{"compound": "Li₂PaZrS₄", "space_group": "No. 10", "method": "r²SCAN", "average volume per atom [Å^3/atom]": 19.1}
{"compound": "NbGe₂", "space_group": "No. 180", "method": "r²SCAN", "remark": "metallic, and in good metals electrons carry most of the heat", "Wiedemann–Franz electronic thermal conductivity at 300 K [W m-1 K-1]": 13, "Pugh's ratio B/G": 1.33, "longitudinal speed of sound [km/s]": 6.16, "shear wave velocity [km/s]": 3.77, "average acoustic velocity [km/s]": 4.16, "θ_Debye [K]": 490, "κ_min [W m-1 K-1]": 1.2}
{"compound": "La₁₅YIn₄", "space_group": "No. 123", "method": "r²SCAN", "magnetic moment per atom [μ_B/atom]": 0.00}
{"compound": "BaZr₄Te₈", "space_group": "No. 166", "method": "HSE", "calculated E_gap [eV]": 0.00}